Simulation summary

compound & symmetry & case & method & remark & result \\
\hline
monoclinic HfO2 & P21/c & C on O's site, on the O site with 3 Hf neighbours at a mean 2.08 Å, net spin 0 μB at charge +2 and 1 μB at charge +1, in a metastable form at charge +2 & hybrid DFT (HSE06) & one charge is never the lowest (negative U); the spin is unsure; a lower electronic state was found; such values missed their lab check & spectral width of the emission at T = 0 K (e⁻ capture, initial q = +2) 0.55 eV \\
Si & - & substitutional magnesium, net spin 2 μB at charge 0 and 1 μB at charge -1 & DD-r²SCAN & the spin is unsure; such values missed their lab check & emission bandwidth at 0 K for hole capture by a center of charge -1 0.10 eV \\
4H-SiC & - & vacancy on the carbon sublattice next to silicon-site arsenic, on the hexagonal site of C and the hexagonal site of Si, net spin 1 μB at charge +2 and 0 μB at charge +1 & DFT (r2SCAN) & such values missed their lab check & spectral width of the emission at T = 0 K (e⁻ capture, initial q = +2) 0.35 eV \\
β-Si$_{3}$N$_{4}$ & - & silicon–nitrogen divacancy, on the N site with 3 Si neighbours at a mean 1.73 Å, net spin 1 μB at charge -2 and 0 μB at charge -3 & HISS & one charge is never the lowest (negative U); such values missed their lab check & spectral width of the emission at T = 0 K (e⁻ capture, initial q = -2) 0.66 eV; emission bandwidth at 0 K for hole capture by a center of charge -3 0.59 eV \\
alpha-quartz SiO$_{2}$ & P3$_{2}$21 & copper interstitial defect, net spin 1 μB at charge 0 and 0 μB at charge -1, in a metastable form at charge 0 & DFT (r2SCAN) & one charge is never the lowest (negative U); such values missed their lab check & spectral width of the emission at T = 0 K (e⁻ capture, initial q = 0) 0.56 eV; emission bandwidth at 0 K for hole capture by a center of charge -1 0.53 eV \\
GaN & - & hydrogen interstitial defect next to nitrogen-site arsenic, net spin 1 μB at charge 0 and 0 μB at charge -1, in a metastable form at charge 0 & DD-r²SCAN & one charge is never the lowest (negative U); such values missed their lab check & spectral width of the emission at T = 0 K (e⁻ capture, initial q = 0) 0.54 eV; emission bandwidth at 0 K for hole capture by a center of charge -1 0.34 eV \\
monoclinic ZrO$_{2}$ & - & zirconium-site rhenium, net spin 0 μB at charge -3 and 1 μB at charge -4, in a metastable form at charge -3 & DFT (r2SCAN) & one charge is never the lowest (negative U); a lower electronic state was found; the host also self-traps holes; such values missed their lab check & emission bandwidth at 0 K for hole capture by a center of charge -4 0.47 eV \\
alpha-Al$_{2}$O$_{3}$ & - & aluminum-site osmium, net spin 2 μB at charge +3 and 3 μB at charge +2 & DD-r²SCAN & such values missed their lab check & spectral width of the emission at T = 0 K (e⁻ capture, initial q = +3) 0.76 eV \\